Computed values

Q: What does r2SCAN give for aluminum nitride (AlN) (R3m)?
A: The cell length a is 3.094 Å, the c lattice constant is 37.65 Å, the calculated density is 3.271 g/cm^3, the average nearest-neighbor distance is 1.889 Å, the shortest center-to-vertex distance in the N coordination polyhedron is 1.887 Å and the maximum distance from N to its first-shell neighbors is 1.898 Å.
When AlN (P63mc) is measured, the density is 3.255 g/cm³.

Task: estimate the r2SCAN result for Rh2PdZn3 (P4/mmm).
Answer: cell length a 3.002 Å, c lattice constant 8.977 Å, calculated density 10.44 g/cm^3, average nearest-neighbor distance 2.582 Å, shortest center-to-vertex distance in the Pd coordination polyhedron 2.631 Å and maximum distance from Pd to its first-shell neighbors 2.631 Å

Q: What does rVV10 give for Hf3 S2 Se3 Te1 (P3m1)?
A: The cell length a is 3.777 Å, the c lattice constant is 18.64 Å, the calculated density is 6.955 g/cm^3 and the average nearest-neighbor distance is 2.668 Å.

Q: What does r2SCAN give for Cd1 Hg3 Se4 (I-42m)?
A: The cell length a is 6.170 Å, the c lattice constant is 12.35 Å, the calculated density is 7.279 g/cm^3 and the average nearest-neighbor distance is 2.665 Å.

Task: estimate the r2SCAN result for Ag4 Ba1 Y1 (C2/m).
Answer: cell length a 9.153 Å, calculated density 7.076 g/cm^3, average nearest-neighbor distance 2.933 Å and average bond length from Ag to its 3 closest atoms 2.790 Å

Q: What does r2SCAN give for MnFeInGa (Pmmm)?
A: The cell length a is 3.905 Å, the unit cell dimension b is 3.960 Å, the c lattice constant is 4.017 Å, the calculated density is 7.895 g/cm^3, the average nearest-neighbor distance is 2.781 Å and the shortest center-to-vertex distance in the In coordination polyhedron is 2.781 Å.

Q: What does HSE06+D3 give for Ga2 S1 Te1 (P63mc)?
A: The cell length a is 3.844 Å, the c lattice constant is 16.70 Å, the calculated density is 4.648 g/cm^3, the average nearest-neighbor distance is 2.470 Å, the shortest center-to-vertex distance in the Te coordination polyhedron is 2.601 Å and the maximum distance from Te to its first-shell neighbors is 2.601 Å.

Q: What does r2SCAN give for Cd1 Cu4 O6 Sr1 (Pmm2) (+1.2% biaxial strain parallel to (001))?
A: The cell length a is 4.011 Å, the unit cell dimension b is 10.88 Å, the c lattice constant is 3.482 Å, the calculated density is 6.014 g/cm^3, the average nearest-neighbor distance is 1.973 Å and the shortest center-to-vertex distance in the Cd coordination polyhedron is 2.220 Å.

Q: What does HSE06 give for BePbZn2S4 (I-42m)?
A: The cell length a is 5.812 Å, the c lattice constant is 9.957 Å, the calculated density is 4.693 g/cm^3, the average nearest-neighbor distance is 2.270 Å and the average bond length from Zn to its 4 closest atoms is 2.393 Å.

Q: What does r2SCAN+rVV10 give for WTiMo2Te8 (Pmm2) (at 1.5 GPa)?
A: The cell length a is 3.555 Å, the unit cell dimension b is 13.64 Å, the c lattice constant is 6.189 Å, the calculated density is 7.992 g/cm^3, the average nearest-neighbor distance is 2.719 Å and the shortest center-to-vertex distance in the W coordination polyhedron is 2.720 Å.

Q: What does r2SCAN give for Cu1 Ga1 Hg2 S1 Te3 (Cm)?
A: The cell length a is 8.568 Å, the unit cell dimension b is 8.638 Å, the c lattice constant is 7.518 Å, the calculated density is 6.859 g/cm^3, the average nearest-neighbor distance is 2.502 Å and the conventional-cell β is 124.3 °.

Q: What does r2SCAN give for Ba1 Rh1 Si3 (Fmm2)?
A: The cell length a is 6.152 Å, the unit cell dimension b is 6.168 Å, the c lattice constant is 10.22 Å, the calculated density is 5.559 g/cm^3, the average nearest-neighbor distance is 2.623 Å and the average bond length from Si to its 4 closest atoms is 2.551 Å.